Simulation summary

Task: estimate the PET-MAD-S 1.6 (machine-learned potential) result for a neutral Rh-on-Mg antisite defect (RhMg) in Rh5Ta4Mg (#123) (40-atom supercell, elemental reference states).
Answer: formation energy E_f 1.20 eV

Q: What does r2SCAN+D3(BJ)-ATM give for a neutral Ag vacancy defect (Va_{Ag}) in VAg3Se4 (#215) (32-atom supercell, elemental reference states)?
A: The formation energy E_f is 0.51 eV.

Q: What does DFT (PBEsol) give for a neutral H interstitial in Y2SnC (R-3m) (28-atom cell, from the pure elements)?
A: The formation energy E_f is -0.43 eV.

Q: What does DFT-LDA give for a neutral Al-on-In antisite defect (AlIn) in Al2InBN4 (#111) (32-atom supercell, elemental reference states)?
A: The formation energy E_f is -3.65 eV.

Task: estimate the r2SCAN+D3(BJ)-ATM+SOC result for a neutral Zr vacancy defect (Va_{Zr}) in WV3Zr2 (#166) (24-atom supercell, elemental reference states) (remark: doubtful: it includes the strain energy of another functional's geometry).
Answer: formation energy E_f 5.09 eV

Task: estimate the r2SCAN meta-GGA result for a neutral Sc vacancy (3-fold site) in Sc6InS4 (P21/m) (44-atom cell, from the pure elements).
Answer: formation energy E_f 1.73 eV

Q: What does DFT-LDA give for a neutral Ge vacancy defect (VGe) (site 5 of 5) in SnGe5 (#164) (Ge-rich case, periodic cell with 36 atoms) (remark: doubtful: it includes the strain energy of another functional's geometry)?
A: The formation energy E_f is 2.84 eV.

Q: What does DFT-LDA give for a neutral La vacancy in LaPtSi2 (Cmcm) (32-atom cell, from the pure elements) (remark: doubtful: it includes the strain energy of another functional's geometry)?
A: The formation energy E_f is 5.09 eV.